{"compound": "H-covered Si(110) with one adatom bound to each topmost Si", "system": "etch step (*Si)(*SiH)SiF2 + HF(g) + NH3(g) → (*SiH)SiF3 + *SiH + NH3(g) (HF breaking the Si-Si back bond, with NH3 as the proton's relay; once the site has reacted with 1 HF), computational cell spanning 1.25 nm² in the surface plane", "method": "rev-vdW-DF2//r²SCAN+rVV10", "remark": "r2SCAN+rVV10 missed its lab check on barriers", "activation barrier (from an intermediate) [eV]": 0.20, "E(TS) − E(separated reactants) [eV]": -0.86, "reverse barrier from the adsorbed products [eV]": 1.21, "overall activation barrier including desorption (largest uphill energy difference from any state to a later one) [eV]": 0.25}
{"compound": "the gas-phase ion-pair formation e⁻ + H2Se → SeH⁺ + H⁻ + e⁻", "method": "CCSD(T)//ωB97X-D3(BJ)", "remark": "not checked against measurements", "thermochemical threshold at 0 K [eV]": 12.32}
{"compound": "(010) surface of α-MoO₃ with 1.5 HF per nm² adsorbed on the clean surface", "system": "removal of one surface atom as H2O(g), simulation cell with a 1.29 nm² cross-section parallel to the surface", "method": "rev-vdW-DF2//r²SCAN+rVV10", "remark": "not checked against measurements; an upper bound; the slab may be too thin", "energy cost of removal at the easiest site found, with any ligands abstracted from the surface [eV]": 1.47}
{"compound": "NiF₂(110)", "system": "reaction NiCl* + F* + SiCl4(g) → NiCl2* + SiFCl3(g) at a top Ni atom (originally bonded to 5 F), simulation cell with a 1.20 nm² cross-section parallel to the surface", "method": "HSE06-D3(BJ)//r²SCAN+rVV10", "remark": "not checked against measurements; a state may be metastable", "energy change on ligand uptake [eV]": -0.51}
{"compound": "hydroxylated α-Al2O3(0001), with 15.3 bridging OH per nm²", "system": "band of the O-H stretch of weakly hydrogen-bonded OH bonded to two Al (mixed with the O-H stretch of hydrogen-bonded OH bonded to two Al; one mode per cell) at the reacting site after the step O-H* + SiMe3Cl → O-SiMe3* + HCl, 1.4 nm² cell", "method": "r²SCAN+rVV10", "remark": "the product may have lower forms", "mean bond length ⟨r⟩ of the stretching bonds [Å]": 0.958, "Cartesian IFC between the bonded atoms in the bond direction [eV/Å²]": 50.3, "contribution of the assigned motion to the band [%]": 78, "dHB(H···C) [Å]": 2.30}
{"compound": "a-InGaZnO₄ (cooling rate 270 K/ps)", "system": "O atom (neighbours Ga at 1.84 Å (which has 4 O), Ga at 1.95 Å (5 O), In at 2.13 Å (5 O)), pristine, quenched model 3", "method": "DFT-r2SCAN", "remark": "not checked against measurements; a learned potential made the glass", "O 1s XPS binding energy shift (initial-state approximation) referenced to the mean of all O sites in the defect-free film [eV]": 0.13}
{"compound": "solid Nb(acac)(OMe)4", "system": "molecular crystal, space group Pbca, 8 formula units per primitive cell, hypothetical packing copied from the Ta analogue", "method": "PBE0-D4//rev-vdW-DF2", "remark": "the same calculation in rev-vdW-DF2 missed its lab check on differences between like compounds", "sublimation energy at 0 K without ZPE [kJ mol⁻¹]": 107.8, "heat of sublimation at 298 K (approximated as static energy − 2RT) [kJ mol⁻¹]": 102.9, "dispersion component (D4) of the static energy of sublimation [kJ mol⁻¹]": 105.0}
{"compound": "zinc-blende SiGe", "space_group": "F-43m", "system": "Fe on Si's site, an ordered alloy, net spin 4 μB at charge 0 and 5 μB at charge -1", "method": "DFT-r2SCAN", "remark": "the spin is unsure; depends on the cell's size", "offset ΔQ of the potential energy curve minima for charge states 0 and -1 [amu^½ Å]": 0.80, "largest atom displacement on changing charge state, 0/-1 [Å]": 0.03}
{"compound": "an isolated pair of neutral B atoms", "system": "lowest electronic state found, classical scattering by the repulsive part of the potential, by centre-of-mass energy", "method": "scalar-relativistic CCSD(T)", "remark": "not checked against measurements", "transport cross section at 100 eV [Å²]": 0.972, "transport cross section at 300 eV [Å²]": 0.405, "transport cross section at 1000 eV [Å²]": 0.136, "transport cross section at 3000 eV [Å²]": 0.0385}
{"compound": "Σ41 (540)[001] symmetric tilt grain boundary in CsCl-type IrAl", "method": "RPBE", "remark": "not checked against measurements; a lower structure may exist; may depend on the cell's size", "grain-boundary energy, γGB [J/m^2]": 1.083}
{"compound": "Ir(211) with adsorbed cyclo-CH₂CH₂CH₂CH₂CH₂CH₂CH₂CH₂", "method": "r²SCAN+rVV10//rev-vdW-DF2", "remark": "the same calculation in rev-vdW-DF2 missed its lab check", "adsorption energy E_ads (negative = bound) [eV]": -1.28, "formation energy relative to CH₄(g) and H₂(g) [eV]": 4.91}
{"compound": "clean (110) facet of W", "system": "reaction MoCl5 → MoCl4* + Cl* at a full inhibitor layer of aniline (bound by aniline → C6H6N* + ½ H2; 2.0 per nm²), surface cell area 1.48 nm², p = 10 Pa", "method": "transition-state theory on r²SCAN+rVV10", "remark": "not checked against measurements; an unconfirmed saddle; other bonds change too; with estimated vibrations", "log10 of the rate constant of the reverse reaction in s⁻¹ at 400 °C": 10.7, "base-10 logarithm of the reactive sticking coefficient, 400 °C": 0.0}
{"compound": "*HCN → *CH + *N on the Co/Si-terminated CoSi₂(110) facet", "method": "rev-vdW-DF2", "remark": "this method missed its lab check", "Ea from the adsorbed reactant [eV]": 1.00, "TS energy vs. gas-phase reactant [eV]": -0.46}
{"compound": "alpha-Ge", "system": "pair made of a vacancy and nitrogen at a substitutional site, spin-polarized, total moment 0 μB at charge state -1 and 1 μB at charge state -2", "method": "HISS", "remark": "the spin is unsure; such barriers missed their lab check, and real ones can be far lower", "Marcus barrier height for electron trapping at the defect with charge -1 [eV]": 0.26}
{"compound": "monoclinic (P21/c) HfO2 with Si on 6.25% of the cation sites", "system": "clamped to the polar phase's (111) plane at +3% biaxial strain, in its own lowest orientation, one quasi-random Hf30Si2O64 cell", "method": "r²SCAN+rVV10", "remark": "not checked against measurements", "smallest pseudocubic lattice constant [Å]": 4.958, "intermediate-length cell edge in the pseudocubic setting [Å]": 5.164, "largest of the three pseudocubic cell lengths [Å]": 5.250}
{"compound": "OH-terminated amorphous HfO₂ (6.7 OH nm⁻²)", "system": "reaction O-H* + Hf(MeCp)2Me(OMe) → O-Hf(MeCp)2Me* + MeOH (Hf(MeCp)2Me(OMe) = methoxo(methyl)bis(methylcyclopentadienyl)hafnium) at a full inhibitor layer of acetic acid (bound by AcOH + OH* → C2H3O2* + H2O; 6.7 per nm²), less one molecule per cell,, surface cell area 1.19 nm², p = 10 Pa", "method": "transition-state theory on rev-vdW-DF2//r²SCAN+rVV10", "remark": "not checked against measurements; a surface atom is drawn up, over an unknown barrier; an unconfirmed saddle; one patch of a glass that a learned potential made; other bonds change too; with estimated vibrations", "log10 of the net rate per site in s⁻¹ at 150 °C, for this reaction in the absence of competing ones": -15.0, "log10 of the net rate per site in s⁻¹ at 250 °C, for this reaction in the absence of competing ones": -12.9, "log10 of the net rate per site in s⁻¹ at 350 °C, for this reaction in the absence of competing ones": -11.5}
{"compound": "an isolated pair of neutral K and Ca atoms", "system": "lowest electronic state found", "method": "scalar-relativistic r²SCAN", "HOMO level at 1.1 Å separation [eV]": -3.19, "HOMO level at 1.2 Å separation [eV]": -2.09, "HOMO level at 1.3 Å separation [eV]": -2.42, "HOMO level at 1.4 Å separation [eV]": -2.27, "HOMO level at 1.5 Å separation [eV]": -2.17, "HOMO level at 1.6 Å separation [eV]": -2.08}
{"compound": "Al₄Ca", "space_group": "I4/mmm, no. 139", "system": "chemical (antisite) disorder, long-range order parameter S = 0.75, with 1 fully ordered and 0 fully disordered", "method": "DFT-PBEsol", "remark": "the lattice partly rebuilt itself on relaxing; a cell changed shape, which a film might not allow", "electronic density of states at the Fermi energy, N(EF) [states/(eV atom)]": 0.38, "total energy per atom referenced to the perfect lattice [eV per atom]": 0.077}
{"compound": "gas-phase reaction NbCl5 + H2O → NbCl4(OH) + HCl", "method": "CCSD(T)//PBE0-D3(BJ)", "remark": "not checked against measurements; the barrier from the reactants' complex may be much higher", "ΔH‡ (298 K), one step, relative to separated reactants [kJ mol⁻¹]": 14.3}
{"compound": "gaseous RhCl(CO)", "method": "r²SCAN-D4//ωB97X-D3(BJ)", "remark": "the singlet is spin-contaminated, so the true gap may be twice this", "S–T gap (E_singlet − E_triplet) [kJ mol⁻¹]": 25.5}
{"compound": "the reaction SiN(CH3)2* + H* → HN(CH3)2* + Si* on Co/Si-terminated CoSi(100)", "method": "harmonic transition-state theory on RPBE//rev-vdW-DF2", "remark": "the saddle is only one stage's, and another may be higher; DFT didn't follow the whole path", "log10 of the forward rate constant in s⁻¹ at 200 °C, per site at unit coverages": 7.5, "log10 of the forward rate constant in s⁻¹ at 300 °C, per site at unit coverages": 8.6, "log10 of the forward rate constant in s⁻¹ at 400 °C, per site at unit coverages": 9.4, "common logarithm of the rate constant of the back reaction in s⁻¹ per site, at 300 °C and unit coverages": 4.8}
{"compound": "anatase TiO₂:Dy,Ta (1 Dy and 1 Ta at Ti sites, 8-formula-unit cell)", "system": "energetically most favorable arrangement found, stress-free cell (P1), referred to ideal anatase axes with a ≤ b, mechanically clamped single-domain response at 0 K", "method": "r²SCAN+rVV10 with PBEsol's Born charges and ε∞", "remark": "this method missed its lab check; functionals disagree on whether it's polar; seems to include a switch that may be irreversible; the cell is polar, so this may be a frozen ferroelectric's response", "large-signal permittivity along b over ±1 MV/cm": 97.3, "electric-field-induced polarisation at 1 MV/cm along the stiffer of +b and −b [μC cm⁻²]": 4.64, "volumetric capacitive energy density at 1 MV cm⁻¹ along b, for the field sign giving the smaller induced polarization [J/cm³]": 2.22, "change in polarization on applying 1 MV/cm along the softer of the ±b directions [μC cm⁻²]": 12.41, "energy storage density at 1 MV/cm along b, in the softer direction [J/cm³]": 2.27}
{"compound": "Sc3NiSi3", "space_group": "C2/m", "system": "r2SCAN structure, axes b < a < c", "method": "LAK + Boltzmann transport with a constant mean free path", "remark": "not checked against measurements", "transverse orbital magnetoresistance Δρ/ρ at Bλ = 100 T nm (averaged over three axes) [%]": 1.9, "transverse orbital magnetoresistance Δρ/ρ at Bλ = 1000 T nm (averaged over three axes) [%]": 46, "orbital contribution to the longitudinal magnetoresistance at Bλ = 100 T nm, averaged over x, y and z [%]": 1.1, "orbital contribution to the longitudinal magnetoresistance at Bλ = 1000 T nm, averaged over x, y and z [%]": 28}
{"compound": "two-atom system of uncharged Li and Au in free space", "system": "most stable electronic state found", "method": "scalar-relativistic r²SCAN", "HOMO level at 0.4 Å separation [eV]": -3.81, "HOMO level at 0.45 Å separation [eV]": -3.88, "HOMO level at 0.5 Å separation [eV]": -3.91, "HOMO level at 0.6 Å separation [eV]": -3.95, "HOMO level at 0.7 Å separation [eV]": -3.94, "HOMO level at 0.8 Å separation [eV]": -3.87}